DFT results

Σ27 (552)[1-10] symmetric tilt grain boundary in CsCl-type IrAl | RPBE (remark: not checked against measurements; a lower structure may exist; may depend on the cell's size) | work of separation: 2.65 J/m²